Simulation summary

Calculations on Cs6AuCuO2 in P-6m2 (-0.5% biaxial strain in the (0001) plane) with PBEsol yield a volume of 36 Å³ per atom.

Calculations on ErTaC2 in R-3m with PBEsol yield a volume of 12 Å³ per atom.